Calculated properties

CsN3 (cesium azide) in C2/m by r2SCAN+rVV10 -> static dielectric constant 6
TlSmSe2 in R-3m by r2SCAN+rVV10 -> hole mass in the heaviest direction 0.40 mₑ, density-of-states mass of the holes 0.30 mₑ, holes' distance to the next band at their edge 1.11 eV, holes' least distance to the next band, among the states near their edge 1.02 eV
antiperovskite Li3OBr in Pm-3m by the Bethe-Salpeter equation (on r2SCAN's bands) -> binding energy of the lowest singlet exciton by the Bethe-Salpeter equation 0.507 eV, height of the lowest singlet exciton above the lowest triplet 71.8 meV
Ba-Tl compound BaTl3 in Pm-3m by r2SCAN -> density 9.44 g/cm³, energy above competing phases 93 meV/atom, cohesive energy 2.38 eV/atom, states at Fermi level 0.78 per eV per atom
Ca1 H1 O4 Ta1 in Pc by r2SCAN -> calculated band gap 3.6 eV
vanadium phosphide VP3 in Pnma, spin-unpolarized by r2SCAN -> formation energy -0.4 eV/atom
Ir4BeAl3 in Im-3m by PBEsol -> net magnetic moment 0.0 μB/atom
C2ON2 in Cmc21 by r2SCAN+rVV10 -> volume 11 Å³/atom
titanium technetium boride Ti2TcB4 in Imm2 by a learned potential, on a structure that the potential relaxed and DFT didn't -> volume by a learned potential, on a structure that it relaxed and DFT didn't 9.24 Å³ per atom, formation energy by a learned potential, on a structure that it relaxed and DFT didn't -0.864 eV per atom, energy above rivals by a learned potential, on a structure that it relaxed and DFT didn't 41 meV per atom
titanium chromium hydride TiCrH4 in R-3m by r2SCAN -> largest atomic moment 2.48 μB, magnetisation 0.00 T, size of the spin polarisation at Fermi level 0.0 %, lead of parallel spins over the best other order -56 meV per magnetic atom
thallium barium protactinium oxide TlBa2PaO6 in C2/m by r2SCAN -> net magnetic moment 0.0 μB/atom
SrRhHgH in P-6m2 by PBEsol, at 300 K with vibrations -> volume at 300 K with vibrations by PBEsol 18.25 Å³ per atom